Crystal & Case & Method & Remark & Core-level Cl 2p3/2 binding-energy shift (relative to Cl bonded to Si in gaseous Si2Cl6) [eV] \\
\hline
clean monoclinic HfO2(001) surface & Cl atom (bonded to 2 Hf of the surface; Cl-surface Hf 2.51 to 2.79 Å) of reacted Si2Cl6 (split into Cl4Si2 (on O) and 2 × Cl (on Hf)), adsorbate coverage of 0.95 per nm² & HSE06 ΔSCF on r2SCAN+rVV10 geometries & not checked against measurements; the surface is metastable, as it has a lower form; other products may be lower & -1.56 \\